When HfSn2SiO8 (Pmm2) is calculated with r²SCAN-L, the hole effective mass (harmonic mean over directions) is 2.075 m_e.
We ran r²SCAN on Mg2Cd3S3Se2 (Imm2) (+1% uniaxial strain along [001]) (remark: doubtful) and found that its hole effective mass (harmonic mean over directions) is 0.538 m_e.
We ran r²SCAN+D4 on C5H7N11O6 (P-1) (remark: doubtful) and found that its hole effective mass (harmonic mean over directions) is 4.980 m_e.
We ran BEEF-vdW on Li2GeCl4 (I4/mmm) (at the lattice parameters of Li2GeBr4) and found that its hole effective mass (harmonic mean over directions) is 0.432 m_e.
We ran DFT-LDA on ordered Sn0.625Ge0.375O (P4mm) (under biaxial strain of +1.5% in the (001) plane) and found that its hole effective mass (harmonic mean over directions) is 1.569 m_e.
When C8H9NOS (P-1) is calculated with r²SCAN+rVV10 (remark: doubtful), the hole effective mass (harmonic mean over directions) is 3.208 m_e.
We ran GGA-PBEsol on RbAg2PS4 (I-42m) and found that its hole effective mass (harmonic mean over directions) is 0.588 m_e, its Voigt–Reuss–Hill shear modulus is 14.16 GPa, its E_VRH is 38.48 GPa, its stiffness matrix element C11 is 75.52 GPa and its stiffness matrix element C12 is 58.25 GPa.
When CF4 phase II (at 0.5 GPa) is calculated with HSE06+D3 (remark: doubtful: two programs disagree under rVV10), the hole effective mass (harmonic mean over directions) is 8.261 m_e.
We ran rSCAN on RbAgF6 (R-3m) and found that its hole effective mass (harmonic mean over directions) is 4.329 m_e.
We ran GGA-PBEsol on In2Ga5P7 (R3m) (+1.5% uniaxial strain parallel to [0001]) and found that its hole effective mass (harmonic mean over directions) is 0.263 m_e, its total energy per atom referenced to zero strain is 2.079 meV/atom and its applied uniaxial stress (σ > 0 for tension) is 2.166 GPa.
We ran r²SCAN on NaLa2TlSe3S (P1) and found that its hole effective mass (harmonic mean over directions) is 0.383 m_e and its energy relative to the ordered Pm structure is 4.050 meV/atom.
We ran r²SCAN on GaNbO4 (C2/m) (remark: doubtful) and found that its hole effective mass (harmonic mean over directions) is 2.312 m_e.